1. hydroxylated α-Al₂O₃(0001) termination with 15.3 μ-OH/nm², surface O atom (bonded to 2 Al, and to Hf of the adsorbate; level with the adsorbate-free surface's top heavy atom; O-Al 1.83 to 1.91 Å, O-adsorbate Hf 1.92 Å) beside the adsorbed product of the step O-H* + O-HfCl3* → (O)2HfCl2* + HCl (earlier: HfCl4 binds at O-H and loses Cl as HCl), coverage 0.73 × 10¹⁴ cm⁻²: r2SCAN ΔSCF on r2SCAN+rVV10 geometries (remark: its lab check passed, but had no case like this; the product may have lower forms) O 1s binding energy (referenced to the vacuum level of the adsorbate-free surface, calibrated to one measured line) 534.25 eV, O 1s CLS relative to the substrate component 0.01 eV, ΔBE_initial(O 1s) vs. substrate peak 0.12 eV, final-state (screening) contribution to the O 1s binding energy shift from the substrate line -0.11 eV